First-principles data

At the rev-vdW-DF2 level, the band of the umbrella of CH3 bonded to C (one mode per cell) at the reacting site after the step (O)2Hf(NEtMe)2* + H2O → (O)2Hf(NEtMe)(OH)* + HNEtMe (earlier: Hf(NEtMe)4 binds at O-H and loses NEtMe as HNEtMe, then the grafted group loses NEtMe as HNEtMe to another O-H) on amorphous SiO2 slab bearing 4.1 OH per square nanometer of surface (cell area 1.5 nm²) (remark: not checked against measurements; one small patch, and a learned potential made the glass; the product may have lower forms) shows an out-of-plane IR intensity per cell of 5.5 km/mol.